Simulation summary

compound & symmetry & case & functional & remark & result \\
\hline
barium tantalum oxide (BaTa4O6) & P4/mmm & substitutional zirconium impurity at the barium site, 1-in-4 replacement & HSEsol & doubtful: a missing or small moment may come from starting with too little spin, or none & density of states within about 0.4 eV of the Fermi energy 0.202 states/eV per atom \\
Ti2NbIn & Fm-3m & - & LDA & - & density of states within about 0.2 eV of the Fermi energy 0.914 states/eV per atom; Fermi velocity averaged over the Fermi surface 3.436 10⁵ m/s \\
Re2 S1 Se2 Te1 & P-1 & - & HISS & - & CBM effective mass 1.40 m₀ \\
Au-Zn compound AuZn5 & P2_1/m & (010) surface plane, 16.0 Å thick film & HSE06 & - & work function 4.05 eV \\